Simulation summary

We ran RPBE-D3//r2SCAN+rVV10 on pyridine adsorbed on α-cristobalite SiO2(101) with 2.4 OSiMe3 and 2.4 OH per nm² (coverage 0.61 per nm², intact) (remark: not checked against measurements; one of several forms of this termination) and found that its adsorbate binding energy Eb (more negative = stronger binding) is -0.73 eV.

When adsorbed SF4 on a bare α-Al2O3 (0001) surface (molecular adsorption, coverage 0.73 nm⁻²) is calculated with r2SCAN+rVV10 in VASP (remark: not checked against measurements; partly dissociated, with a bond stretched by over 18%; at best metastable, as a reacted form is lower in r2SCAN+rVV10), the adsorbate binding energy Eb (more negative = stronger binding) is -2.02 eV.

We ran r2SCAN+rVV10//rev-vdW-DF2 on adsorbed 1,3-C6H8 (cyclohexadiene) on Ru(10-11) (chd: 1,3-cyclohexadiene) (remark: the same calculation in rev-vdW-DF2 missed its lab check; some starts fell apart, so it may be short-lived) and found that its adsorption energy ΔE_ads (exothermic negative) is -3.18 eV and its formation energy referenced to gas-phase CH4 and H2 is 4.22 eV.

We ran RPBE on H2 adsorbed on Mo(110), with half a layer of O in threefold hollows (2×1) (coverage 0.89 per nm², intact) (remark: not checked against measurements) and found that its adsorbate binding energy Eb (more negative = stronger binding) is 0.19 eV.